HSE06 on r²SCAN geometries run on In-Zn-O in the amorphous phase (In:Zn at. ratio 1:2), O atom (bonded to 4 Zn; 3.55 Å from the defect) at interstitial H (charge -1; as a hydroxyl; nearest metals Zn at 2.5 Å, Zn at 2.7 Å, In at 2.8 Å, Zn at 2.8 Å and In at 3.1 Å) (remark: such values missed their lab check; a learned potential made the glass; it may ionize in a larger cell; metals trap two of the electrons, and in HSE06 such forms are almost never as stable as charge +1; includes a lasting rearrangement of the glass) finished: nuclear quadrupole coupling constant C_Q of ¹⁷O = -1.75 MHz
HSE06 on r²SCAN geometries run on In-Ga-O in the amorphous phase (In:Ga at. ratio 1:5), O atom (bonded to 2 In and 2 Ga at 1.83 to 2.36 Å), quenched structure 3, no defects (remark: such values missed their lab check; a learned potential made the glass) finished: nuclear quadrupole coupling constant C_Q of ¹⁷O = -3.79 MHz
LAK on r²SCAN geometries run on Ga-Zn-O in the amorphous phase (Ga:Zn at. ratio 1:1), O atom (bonded to 1 Ga and 2 Zn; 3.05 Å from the defect) at interstitial H (charge -1; as a hydroxyl; nearest metals Zn at 2.4 Å, Zn at 2.5 Å, Ga at 2.6 Å, Zn at 2.7 Å and Ga at 2.9 Å) (remark: such values missed their lab check; a learned potential made the glass; metals trap two of the electrons) finished: nuclear quadrupole coupling constant C_Q of ¹⁷O = -4.40 MHz
r2SCAN run on amorphous In-Ga-Zn oxide (In:Ga:Zn = 1:3:6), O atom (bonded to 4 Zn; 3.12 Å from the defect) at two interstitial H from a split H2 (charge 0; as one H on metal and a hydroxyl; the metals nearest to either H are Zn at 1.7 Å, Zn at 1.8 Å, Ga at 2.3 Å, Zn at 2.5 Å and In at 2.7 Å) (remark: such values missed their lab check; a learned potential made the glass) finished: nuclear quadrupole coupling constant C_Q of ¹⁷O = 1.77 MHz, EFG asymmetry parameter η = 0.63
HSE06 on r²SCAN geometries run on In-Zn-O in the amorphous phase (In:Zn at. ratio 5:1), O atom (bonded to 3 In at 2.07 to 2.10 Å), quenched structure 6, no defects (remark: such values missed their lab check; a learned potential made the glass) finished: nuclear quadrupole coupling constant C_Q of ¹⁷O = 5.09 MHz
LAK on r²SCAN geometries run on Ga-Zn-O in the amorphous phase (Ga:Zn at. ratio 5:1), O atom (bonded to 3 Ga; 2.27 Å from the defect) at an O vacancy (charge 0; the missing O was bonded to 3 Ga; nearest metals Ga at 1.5 Å, Ga at 1.5 Å, Ga at 2.4 Å, Ga at 2.9 Å and Ga at 3.3 Å) (remark: such values missed their lab check; a learned potential made the glass) finished: nuclear quadrupole coupling constant C_Q of ¹⁷O = 4.10 MHz
HSE06 on r²SCAN geometries run on amorphous indium gallium zinc oxide with an atomic ratio of In:Ga:Zn = 5:1:6, O atom (bonded to 1 In, 1 Ga and 1 Zn; to 1 In, 1 Ga and 2 Zn without the defect; 3.40 Å from the defect) at interstitial H (charge -1; as a hydroxyl; nearest metals Zn at 2.2 Å, Zn at 2.4 Å, In at 2.5 Å, Zn at 2.7 Å and In at 2.7 Å) (remark: such values missed their lab check; a learned potential made the glass; it may ionize in a larger cell; metals trap two of the electrons, and in HSE06 such forms are almost never as stable as charge +1) finished: nuclear quadrupole coupling constant C_Q of ¹⁷O = 5.30 MHz
r2SCAN run on amorphous indium gallium zinc oxide with an atomic ratio of In:Ga:Zn = 1:1:2, O atom (of a hydroxyl; neighbours Ga at 1.85 Å (which has 4 O), Zn at 1.97 Å (4 O); H at 0.996 Å; 1.0 Å from the defect) at interstitial H (charge -1; as a hydroxyl; nearest metals Ga at 2.3 Å, Zn at 2.5 Å, Ga at 2.5 Å, Ga at 2.8 Å and Zn at 3.0 Å) (remark: such values missed their lab check; a learned potential made the glass; metals trap two of the electrons, and in HSE06 such forms are almost never as stable as charge +1; includes a lasting rearrangement of the glass) finished: nuclear quadrupole coupling constant C_Q of ¹⁷O = 5.88 MHz, EFG asymmetry parameter η = 0.51
LAK on r²SCAN geometries run on amorphous In-Zn oxide (In:Zn = 1:1), O atom (bonded to 4 In; 3.29 Å from the defect) at an O vacancy with one H 2.0 Å away (charge -1; as H on metal; the missing O was bonded to 3 In and 1 Zn; the metals nearest to the vacant site are Zn at 1.5 Å, In at 2.0 Å, In at 2.3 Å, In at 2.8 Å and In at 3.0 Å) (remark: such values missed their lab check; a learned potential made the glass; it may ionize in a larger cell; metals trap two of the electrons, and in HSE06 such forms are almost never as stable as charge +1) finished: nuclear quadrupole coupling constant C_Q of ¹⁷O = -3.36 MHz
HSE06 on r²SCAN geometries run on amorphous indium gallium zinc oxide with an atomic ratio of In:Ga:Zn = 4:1:1, O atom (bonded to 4 In at 2.06 to 2.25 Å), quenched structure 6, no defects (remark: such values missed their lab check; a learned potential made the glass) finished: nuclear quadrupole coupling constant C_Q of ¹⁷O = 2.34 MHz
r2SCAN run on In-Ga-O in the amorphous phase (In:Ga at. ratio 1:1), O atom (bonded to 2 In and 1 Ga; 3.30 Å from the defect) at interstitial H (charge +1; as a hydroxyl; nearest metals Ga at 2.5 Å, In at 2.7 Å, In at 2.7 Å, Ga at 2.8 Å and In at 3.1 Å) (remark: such values missed their lab check; a learned potential made the glass) finished: nuclear quadrupole coupling constant C_Q of ¹⁷O = 5.32 MHz, EFG asymmetry parameter η = 0.30
LAK on r²SCAN geometries run on In-Ga-O in the amorphous phase (In:Ga at. ratio 1:2), O atom (bonded to 2 In and 1 Ga; 3.33 Å from the defect) at an O vacancy (charge +2; the missing O was bonded to 1 In and 2 Ga; nearest metals In at 2.4 Å, Ga at 2.5 Å, Ga at 2.6 Å, Ga at 2.8 Å and Ga at 3.2 Å) (remark: such values missed their lab check; a learned potential made the glass; includes a lasting rearrangement of the glass) finished: nuclear quadrupole coupling constant C_Q of ¹⁷O = 4.19 MHz
HSE06 on r²SCAN geometries run on amorphous indium gallium zinc oxide with an atomic ratio of In:Ga:Zn = 3:1:1, O atom (bonded to 1 In and 2 Ga at 1.84 to 2.22 Å), quenched structure 8, no defects (remark: such values missed their lab check; a learned potential made the glass) finished: nuclear quadrupole coupling constant C_Q of ¹⁷O = 4.74 MHz
LAK on r²SCAN geometries run on amorphous indium gallium zinc oxide with an atomic ratio of In:Ga:Zn = 1:2:1, O atom (bonded to 1 In and 2 Ga; 2.31 Å from the defect) at an O vacancy holding one H (charge -1; as H on metal; the missing O was bonded to 1 In and 2 Ga; nearest metals Ga at 1.9 Å, In at 2.0 Å, Ga at 2.5 Å, Zn at 2.7 Å and In at 3.1 Å) (remark: such values missed their lab check; a learned potential made the glass; metals trap two of the electrons, and in HSE06 such forms are almost never as stable as charge +1; includes a lasting rearrangement of the glass) finished: nuclear quadrupole coupling constant C_Q of ¹⁷O = 5.75 MHz
r2SCAN run on amorphous Ga-Zn oxide (Ga:Zn = 1:2), O atom (bonded to 2 Ga and 2 Zn at 1.94 to 2.05 Å), defect-free, quenched sample 5 (remark: such values missed their lab check; a learned potential made the glass) finished: nuclear quadrupole coupling constant C_Q of ¹⁷O = 3.02 MHz, EFG asymmetry parameter η = 0.58
HSE06 on r²SCAN geometries run on Ga-Zn-O in the amorphous phase (Ga:Zn at. ratio 2:1), O atom (bonded to 1 Ga and 3 Zn; 3.96 Å from the defect) at interstitial H (charge -1; as a hydroxyl; nearest metals Zn at 2.3 Å, Ga at 2.4 Å, Ga at 2.5 Å, Ga at 2.7 Å and Ga at 2.8 Å) (remark: such values missed their lab check; a learned potential made the glass; metals trap two of the electrons; includes a lasting rearrangement of the glass) finished: nuclear quadrupole coupling constant C_Q of ¹⁷O = -2.82 MHz
HSE06 on r²SCAN geometries run on In-Ga-O in the amorphous phase (In:Ga at. ratio 2:1), O atom (neighbours In at 2.08 Å (which has 4 O), In at 2.23 Å (5 O), In at 2.24 Å (6 O); 3.19 Å from the defect) at interstitial H (charge -1; as H on metal; nearest metals In at 1.8 Å, In at 2.0 Å, In at 2.1 Å, Ga at 3.2 Å and In at 3.5 Å) (remark: such values missed their lab check; a learned potential made the glass; usually not the lowest form at this charge) finished: nuclear quadrupole coupling constant C_Q of ¹⁷O = 5.39 MHz, EFG asymmetry parameter η = 0.34
HSE06 on r²SCAN geometries run on amorphous In2O3, O atom (bonded to 4 In; 2.72 Å from the defect) at interstitial H (charge -1; as a hydroxyl; nearest metals In at 2.4 Å, In at 2.6 Å, In at 2.6 Å, In at 2.9 Å and In at 2.9 Å) (remark: such values missed their lab check; a learned potential made the glass; it may ionize in a larger cell; metals trap two of the electrons, and in HSE06 such forms are almost never as stable as charge +1; includes a lasting rearrangement of the glass) finished: nuclear quadrupole coupling constant C_Q of ¹⁷O = 2.89 MHz
r2SCAN run on amorphous indium gallium zinc oxide with an atomic ratio of In:Ga:Zn = 3:2:1, O atom (bonded to 3 In and 1 Ga at 1.85 to 2.43 Å), quenched structure 6, no defects (remark: such values missed their lab check; a learned potential made the glass) finished: nuclear quadrupole coupling constant C_Q of ¹⁷O = -2.80 MHz, EFG asymmetry parameter η = 0.42
LAK on r²SCAN geometries run on Ga₂O₃ (amorphous), O atom (bonded to 3 Ga; 3.26 Å from the defect) at an O vacancy (charge +2; the missing O was bonded to 3 Ga; nearest metals Ga at 2.4 Å, Ga at 2.7 Å, Ga at 2.8 Å, Ga at 3.0 Å and Ga at 3.0 Å) (remark: such values missed their lab check; a learned potential made the glass) finished: nuclear quadrupole coupling constant C_Q of ¹⁷O = 3.62 MHz
r2SCAN run on amorphous indium gallium zinc oxide with an atomic ratio of In:Ga:Zn = 2:1:3, O atom (bonded to 1 In and 2 Zn at 1.93 to 2.05 Å), quenched structure 4, no defects (remark: such values missed their lab check; a learned potential made the glass) finished: nuclear quadrupole coupling constant C_Q of ¹⁷O = 5.05 MHz, EFG asymmetry parameter η = 0.69
LAK on r²SCAN geometries run on amorphous indium gallium zinc oxide with an atomic ratio of In:Ga:Zn = 2:1:2, O atom (bonded to 2 In, 1 Ga and 1 Zn; to 2 In and 1 Ga without the defect; 3.68 Å from the defect) at interstitial H (charge -1; as a hydroxyl; nearest metals Ga at 2.3 Å, Zn at 2.4 Å, In at 2.9 Å, Zn at 3.1 Å and In at 3.3 Å) (remark: such values missed their lab check; a learned potential made the glass; the structure isn't a minimum in HSE06; metals trap two of the electrons, and in HSE06 such forms are almost never as stable as charge +1; includes a lasting rearrangement of the glass) finished: nuclear quadrupole coupling constant C_Q of ¹⁷O = 2.93 MHz
r2SCAN run on amorphous indium gallium zinc oxide with an atomic ratio of In:Ga:Zn = 1:4:1, O atom (bonded to 1 In and 2 Ga at 1.84 to 2.19 Å), quenched structure 8, no defects (remark: such values missed their lab check; a learned potential made the glass) finished: nuclear quadrupole coupling constant C_Q of ¹⁷O = 5.21 MHz, EFG asymmetry parameter η = 0.58
LAK on r²SCAN geometries run on In-Zn-O in the amorphous phase (In:Zn at. ratio 1:3), O atom (bonded to 1 In and 3 Zn; 3.93 Å from the defect) at an O vacancy (charge +2; the missing O was bonded to 4 Zn; nearest metals Zn at 1.9 Å, Zn at 2.1 Å, Zn at 2.4 Å, Zn at 2.9 Å and Zn at 2.9 Å) (remark: such values missed their lab check; a learned potential made the glass) finished: nuclear quadrupole coupling constant C_Q of ¹⁷O = -1.36 MHz
r2SCAN run on amorphous indium gallium zinc oxide with an atomic ratio of In:Ga:Zn = 2:3:1, O atom (bonded to 1 In and 3 Ga; 3.37 Å from the defect) at an O vacancy holding one H (charge -1; as H on metal; the missing O was bonded to 1 In, 2 Ga and 1 Zn; nearest metals In at 1.6 Å, Ga at 2.0 Å, Ga at 2.1 Å, Zn at 2.7 Å and Ga at 3.5 Å) (remark: such values missed their lab check; a learned potential made the glass; it may ionize in a larger cell; metals trap two of the electrons, and in HSE06 such forms are almost never as stable as charge +1; the sign means little, as η is near 1) finished: nuclear quadrupole coupling constant C_Q of ¹⁷O = 2.17 MHz, EFG asymmetry parameter η = 0.98
r2SCAN run on amorphous indium gallium zinc oxide with an atomic ratio of In:Ga:Zn = 3:1:2, O atom (bonded to 2 In and 2 Ga; 3.44 Å from the defect) at an O vacancy with one H 2.0 Å away (charge -1; as H on metal; the missing O was bonded to 3 In; the metals nearest to the vacant site are In at 1.7 Å, In at 1.7 Å, In at 2.2 Å, Ga at 3.6 Å and Ga at 3.6 Å) (remark: such values missed their lab check; a learned potential made the glass; metals trap two of the electrons, and in HSE06 such forms are almost never as stable as charge +1) finished: nuclear quadrupole coupling constant C_Q of ¹⁷O = -2.76 MHz, EFG asymmetry parameter η = 0.84
LAK on r²SCAN geometries run on In-Ga-O in the amorphous phase (In:Ga at. ratio 3:1), O atom (bonded to 2 In and 1 Ga; 2.92 Å from the defect) at an O vacancy with one H 3.6 Å away (charge -1; as H on metal; the missing O was bonded to 3 In and 1 Ga; the metals nearest to the vacant site are Ga at 1.3 Å, In at 1.7 Å, In at 2.6 Å, In at 2.6 Å and In at 3.7 Å) (remark: such values missed their lab check; a learned potential made the glass; metals trap two of the electrons, and in HSE06 such forms are almost never as stable as charge +1) finished: nuclear quadrupole coupling constant C_Q of ¹⁷O = 4.05 MHz
r2SCAN run on amorphous indium gallium zinc oxide with an atomic ratio of In:Ga:Zn = 10:1:1, O atom (bonded to 3 In and 1 Zn; 3.01 Å from the defect) at an O vacancy (charge +2; the missing O was bonded to 2 In and 2 Zn; nearest metals Zn at 2.2 Å, In at 2.3 Å, In at 2.5 Å, Zn at 2.5 Å and In at 3.4 Å) (remark: such values missed their lab check; a learned potential made the glass) finished: nuclear quadrupole coupling constant C_Q of ¹⁷O = 2.77 MHz, EFG asymmetry parameter η = 0.65
r2SCAN run on amorphous indium gallium zinc oxide with an atomic ratio of In:Ga:Zn = 1:3:2, O atom (bonded to 1 In, 1 Ga and 1 Zn at 1.82 to 2.08 Å), quenched structure 8, no defects (remark: such values missed their lab check; a learned potential made the glass) finished: nuclear quadrupole coupling constant C_Q of ¹⁷O = 4.36 MHz, EFG asymmetry parameter η = 0.29
r2SCAN run on Ga-Zn-O in the amorphous phase (Ga:Zn at. ratio 1:5), O atom (bonded to 4 Zn at 1.93 to 2.00 Å), quenched structure 5, no defects (remark: such values missed their lab check; a learned potential made the glass) finished: nuclear quadrupole coupling constant C_Q of ¹⁷O = -1.84 MHz, EFG asymmetry parameter η = 0.32
LAK on r²SCAN geometries run on amorphous InGaZnO4 of low density (5.24 g/cm³), O atom (neighbours Ga at 1.85 Å (which has 4 O), In at 2.06 Å (4 O), In at 2.10 Å (4 O); 2.82 Å from the defect) at an O vacancy with one H 3.7 Å away (charge -1; as H on metal; the missing O was bonded to 1 In and 2 Zn; the metals nearest to the vacant site are In at 1.7 Å, Zn at 1.8 Å, Zn at 1.9 Å, Zn at 2.5 Å and Zn at 3.2 Å) (remark: such values missed their lab check; a learned potential made the glass; metals trap two of the electrons, and in HSE06 such forms are almost never as stable as charge +1) finished: nuclear quadrupole coupling constant C_Q of ¹⁷O = 3.95 MHz, EFG asymmetry parameter η = 0.23